First-principles data

atomic Cl adsorbed on bare α-quartz SiO2(0001), closed by siloxane bridges, surface coverage 0.70 /nm² by r2SCAN+rVV10 (remark: not checked against measurements) → adsorbate binding energy Eb (more negative = stronger binding) -0.22 eV, adsorption energy per half Cl₂ molecule consumed, free Cl₂ as reference 1.09 eV
monoanion [Hf(OH)₅(H₂O)]⁻ in water solution, octahedrally coordinated, singlet spin state by B3LYP-D4/C-PCM with 12 explicit outer waters → mean Hf–O(hydroxido) bond length 2.091 Å, mean Hf–O(H2O) bond length 2.339 Å, average hydrogen-bond number ⟨NHB⟩ (donor: solute, acceptor: outer waters) 5.7, mean number of hydrogen bonds donated to the solute by outer-shell water molecules 8.3